When the reaction W-O + H2 → W-H + H-O of one molecule with one W-O bond in amorphous WO₃ network (in the product state after cleavage of one typical W–O bond (length 1.83 Å, W–O–W angle 112°, W center bound to 6 O, departing O to 2 W)) is calculated with r2SCAN+rVV10 (remark: a learned potential made the glass; its cells are open ones, with large voids; reducing the cations instead may be far more favourable; the attacked bond doesn't fully break), the distance of the departing oxygen atom from the attacked tungsten atom is 2.03 angstrom, the W(attacked)–H(attacking, from the molecule) distance is 1.70 angstrom, the distance between the molecule's attacking and transferred hydrogen atoms is 2.29 angstrom and the distance between the leaving O and the transferred H is 0.98 angstrom.